First-principles data

* Li2ZrMoO4 (P-6m2), +3% biaxial strain in the (0001) plane, other dimensions held: PBEsol (remark: doubtful) mean in-plane stress, positive in tension 9.936 GPa
* AgMnO2 (Cmcm), +3% biaxial strain in the (001) plane, other dimensions held: PBEsol magnetic moment 1.00 μB per atom